Simulation summary

We ran PBE+D3 on a two-dimensional crystal of ordered Cd0.5Hg0.5I2 and found that its electron affinity is 4.89 eV.